Computed values

Compound & Symmetry & Functional & Remark & Atomic volume [Å³ per atom] \\
\hline
BaPbScTiO$_{6}$ & #216 & MS-B86bl & doubtful & 13.7 \\
Y$_{3}$CoO & #127 & GGA-PBEsol & - & 19.0 \\